DFT results

Within MACE-MPA-0 (machine-learned potential), HfZrMo (I4mm, no. 107) is found to have a lowest optical phonon at the zone centre (negative if imaginary) of 92.08 cm⁻¹.

CaMnSb2 (P4/nmm, no. 129) was studied in MACE-MPA-0 (machine-learned potential) (remark: not the ground state), where its volume equals 25.4 Å³/atom.

The (101) surface of TiNi8 (I4/mmm) (12.7 Å film) was studied in DFT (r2SCAN), where its mean distance to the nearest neighbour equals 2.427 Å, its distance between the film's outermost nuclei equals 11.50 Å and its shortest distance between two atoms equals 2.363 Å.

Within vdW-DF2, Fe2Ga8AlIn (I4/m, no. 87) is found to have a density of states within about 0.4 eV of the Fermi level of 0.632 states/eV per atom, a spin polarisation near the Fermi level of -37.46 % and a largest spin moment on one atom of 1.675 μB.

Within DFT (PBEsol), the CuGe2As3 (010) surface (Cc, no. 9) (17.8 Å film) is found to have a surface energy of 0.73 J/m2.

Within DFT (PBEsol), the In3B2PAs4 (100) surface (Imm2, no. 44) (7.6 Å film) is found to have a density of states within about 0.2 eV of the Fermi level of 0.137 states/eV per atom.

Within r2SCAN+D3(BJ), a 2D form of Sn2PtS6 (R-3, no. 148) (1 layer) is found to have an electron affinity of 4.61 eV.

P on the O site (PO) (site 1 of 5) in Ba2TiSnO6 (Pmm2, no. 25) (1 in 24) was studied in hybrid DFT (HSE06), where its substitution energy equals 7.43 eV.

A neutral missing P atom (VP) (site 8 of 8) in InGa3Al4P8 (R3m, no. 160) (48-atom cell) was studied in DFT (PBEsol) (remark: doubtful), where its net spin moment of the cell equals 0.996 μB.

Fe5Pt3PdNi (P4mm, no. 99) was studied in DFT (r2SCAN), where its density of states within about 0.2 eV of the Fermi level equals 0.666 states/eV per atom, its spin polarisation near the Fermi level equals -59.28 % and its largest spin moment on one atom equals 3.267 μB.

Within DFT (r2SCAN), a neutral missing Te atom (VTe) in Ge6SSe4Te (P3m1, no. 156) (48-atom cell) is found to have a calculated widest gap near the Fermi level of 0.233 eV and a calculated gap between filled and empty levels of 0.233 eV.

A neutral Ag-on-Y antisite defect (AgY) (site 2 of 2) in Y3AgGa12 (P4/mmm, no. 123) (32-atom cell) was studied in DFT (PBEsol), where its density of states within about 0.4 eV of the Fermi level equals 0.367 states/eV per atom.

Mo12NiPtGa2 (Fm-3, no. 202) was studied in SevenNet-0 (machine-learned potential), where its volume equals 15.4 Å³/atom.

Within DFT (r2SCAN), Co on the Cu site (CoCu) in ScAgCuIn (F-43m, no. 216) (1 in 8) (remark: doubtful) is found to have a net spin moment of the cell of 1.515 μB.

La on the Ba site (LaBa) in Ba4Ca5 (I4/mmm, no. 139) (1 in 12) was studied in MS0 (remark: doubtful: it includes the strain energy of another functional's geometry), where its substitution energy equals 0.59 eV.

Within HSE12s+SOC, WMoCu2Al8 (P312, no. 149) is found to have a density of states within about 0.4 eV of the Fermi level of 0.423 states/eV per atom.

Within DFT (r2SCAN), a neutral missing Se atom (VSe) (site 2 of 2) in HfSn3S6Se2 (Pm, no. 6) (24-atom cell) (remark: doubtful) is found to have a net spin moment of the cell of 0.222 μB and a largest spin moment on one atom of 0.050 μB.

Within vdW-DF2, a neutral Al-on-Zn antisite (9-fold site) in Zn13Al2 (R-3m) (30-atom cell, Zn-rich) (remark: doubtful: it includes the strain energy of another functional's geometry) is found to have a formation energy of -0.72 eV.

the BeZnGe2As4 (100) surface (I-4, no. 82) (13.8 Å film) was studied in hybrid DFT (HSE06), where its mean distance to the nearest neighbour equals 2.338 Å, its distance between the film's outermost nuclei equals 14.11 Å and its shortest distance between two atoms equals 2.202 Å.

Re on the Si site (ReSi) in Bi2Si3O9 (P63/m, no. 176) (1 in 6) was studied in OFR2, where its calculated widest gap near the Fermi level equals 2.369 eV and its calculated gap between filled and empty levels equals 0.398 eV.

Cd substituting for Bi in Zn2BiVO6 (P-1) (1 in 4) was studied in vdW-DF-cx, where its net spin moment of the cell equals 0.999 μB and its largest spin moment on one atom equals 0.664 μB.

Within DFT (PBEsol), Ag on the Ru site (AgRu) (site 3 of 4) in Ru7Rh2Pt (P-6m2, no. 187) (14.3% Ag) is found to have a density of states within about 0.4 eV of the Fermi level of 1.007 states/eV per atom.

H on the O site (HO) in BeO (P42/mnm, no. 136) (1 in 32) was studied in DFT (r2SCAN), where its net spin moment of the cell equals 1 μB and its largest spin moment on one atom equals 0.077 μB.

Within HSEsol+SOC, Ti6CuTe2 (P-62m, no. 189) is found to have a density of states within about 0.4 eV of the Fermi level of 0.457 states/eV per atom.